compound, space group, measured, method, remark, calculated VBM–CBM gap [eV]
CsCl-type HfPd, -, -, r²SCAN, -, 0.00
monoclinic K2In2Sb3, P2_1/c, -, HSE06, -, 1.40
K8Pb3CdCl16, C2/m, -, DD-r²SCANH with spin-orbit coupling, -, 5.58
cubic Zr2C, Fd-3m, -, r²SCAN, -, 0.00
tetragonal Sr3W2N6, I4/mmm, -, HSE06, -, 0.00
yttrium gallium garnet (Y3Ga5O12), -, "band gap = 6.6 eV (garnet, 298 K)", HSE06, -, 5.35
hexagonal AuSb, P6_3/mmc, -, r²SCAN+rVV10, -, 0.00
monoclinic Ag2Al2Se3S, C2, -, HSE06, -, 2.58
BaAg2O2, I41/amd, -, HSE06, -, 3.06
B3 zinc(II) oxide, -, band gap = 3.27 eV (zinc blende), an optimally tuned hybrid with spin-orbit coupling, -, 3.02
tetragonal Zn5In2Te8, I-4m2, -, HSE06, -, 1.48
monoclinic Ba3Ag2S4, C2/m, -, r²SCAN+rVV10, -, 2.10
monoclinic Mg3SeS2, Cc, -, HSE06, -, 4.12
orthorhombic BaNdCuTe3, Cmcm, -, HSE06, 4f levels left out, 1.17
monoclinic BaCa3Ti8F40, Cm, -, PBE0, -, 7.29
orthorhombic Cr2GeO5, Cmcm, -, HSE06, -, 3.62
orthorhombic Dy3Co6Sn5, Immm, -, r²SCAN+rVV10, 4f levels left out, 0.00
tetragonal Hg4Te3S, P-4m2, -, HSE06, -, 0.00
tetragonal MgRu4Sn3, I4/mmm, -, r²SCAN, -, 0.00
monoclinic Sc31AlO32(O2)16, Cm, -, HSE06, -, 5.31
thenardite (sodium sulphate), Fddd, -, HSE06, -, 7.11
In2SnSe4, Pnma, -, HSE06, -, 1.07
tetragonal Cd4TeSe2S, I-42m, -, HSE06, -, 1.52
Mg9Sn5, P63/m, -, r²SCAN, -, 0.00